* ZrO2, polar orthorhombic phase (Pca21), polar-phase (001) in-plane lattice, ε_∥ = -1%, this phase in its lowest-energy epitaxial orientation: r2SCAN+rVV10 mean Bader charge on Zr atoms 2.69 e, mean Bader charge on O atoms -1.34 e